DFT results

| Formula | Method | Remark | ΔE_diss(0 K) [eV] |
|---|---|---|---|
| gas-phase dissociation Ge(CH2Ph)Cl3⁻ → GeCl3⁻ + CH2Ph | ωB97M-V//ωB97X-D3(BJ) | not checked against measurements | 0.39 |